* chd adsorbed on Mo(110) precovered with 2.3 (EtCp) per nm², 1.75 nm² cell, chd: 1,3-cyclohexadiene: rev-vdW-DF2 shortest C-Mo distance (adsorbate C, surface Mo) 2.21 Å, shortest H-Mo distance (adsorbate H, surface Mo) 2.05 Å, maximum C–C bond distance in the adsorbate 1.53 Å